[HSE06@PBE] monoclinic HfSnO4 (space group No. 13), (010) plane strained biaxially by -2.4%: calculated smallest direct gap = 5.041 eV
[DFT-PBEsol] Cu2GaAlO4 (space group P-3m1), on the lattice of Cu2InAlO4: calculated smallest direct gap = 1.447 eV
[revPBE] trigonal CsAu3Se2 (space group No. 164): calculated smallest direct gap = 2.517 eV
[GW (G₀W₀@PBE)] wurtzite silicon carbide, (0001) plane strained biaxially by +1.5%: calculated smallest direct gap = 4.777 eV [lab value: unstrained SiC (3C, F-43m): smallest direct gap = 6.0 eV (298 K)]